First-principles data

When Bi at the fcc Cu Σ7(111) twist grain boundary (area per solute atom of 1.16 nm²) is calculated with PBEsol (remark: the same calculation in r2SCAN missed its lab check), the segregation energy at the most stable site, relative to a substitutional site in bulk Cu (negative = favorable segregation) is -0.54 eV.